DFT results

compound	functional	remark	result
a single Zn adatom on Ag(100)	DFT-PBEsol	the same calculation in r2SCAN+rVV10 missed its lab check on barriers	hopping barrier along the easiest diffusion direction 0.407 eV; E$_{exch}$, barrier for swapping with a top-layer atom 0.558 eV
a single Cr adatom on monolayer 1T-PtSe2	HSE06//r2SCAN+rVV10	the same calculation in r2SCAN+rVV10 missed its lab check on barriers; the program warned about an electronic state; may depend on the cell and k-mesh; assumes that the spin changes freely along the path	hopping barrier along the easiest diffusion direction 0.048 eV
lone Mo adatom on the Zn-alloyed Al(111) surface, with Zn in 25% of top-layer sites	r2SCAN+rVV10	not checked against measurements; a lower route may have been missed; a lower site may have been missed; the adatom is metastable, as it's lower once it enters or rearranges the surface; it may sink or react before it hops; the adatom is partly embedded, or the surface buckles under it; functionals disagree on its spin; the added element's arrangement is assumed	hopping barrier along the easiest diffusion direction 0.346 eV
a single Pt adatom on Ta(100)	DFT-PBEsol	the same calculation in r2SCAN+rVV10 missed its lab check on barriers	hopping barrier along the easiest diffusion direction 1.442 eV; E$_{exch}$, barrier for swapping with a top-layer atom 1.903 eV
a single F adatom on monolayer WS2	DFT-PBEsol	the same calculation in r2SCAN+rVV10 missed its lab check on barriers	hopping barrier along the easiest diffusion direction 0.436 eV
single B adatom on monolayer WSe$_2$	HSE06//r2SCAN+rVV10	the same calculation in r2SCAN+rVV10 missed its lab check on barriers; the adatom is metastable, as it's lower once it enters or rearranges the surface; it may sink or react before it hops	hopping barrier along the easiest diffusion direction 1.482 eV
single B atom adsorbed on clean MgO(100)	HSE06//r2SCAN+rVV10	the same calculation in r2SCAN+rVV10 missed its lab check on barriers	hopping barrier along the easiest diffusion direction 1.380 eV
a single N adatom on monolayer 1T-ZrS2	rev-vdW-DF2	the same calculation in r2SCAN+rVV10 missed its lab check on barriers; the adatom is metastable, as it's lower once it enters or rearranges the surface; it may sink or react before it hops	hopping barrier along the easiest diffusion direction 1.230 eV